Simulation summary

r2SCAN run on Sr₂H₃Br (P3̄m1) finished: magnetic moment per atom = 0.00 Bohr magnetons per atom
PBEsol, harmonic run on AgYS₂ (R3̄m), element: Ag finished: lowest Γ-point optical phonon frequency (PBEsol, negative if imaginary) = 42 cm-1, PBEsol maximum zone-center phonon frequency without the nonanalytic term = 273 cm-1, PBEsol-calculated frequency of the lowest-lying cell-doubling phonon (negative for an unstable mode) = -32 cm-1, PBEsol frequency of the most unstable phonon mode (negative, or 0 if no mode is unstable) = -32 cm-1, upper edge of the PBEsol phonon spectrum = 297 cm-1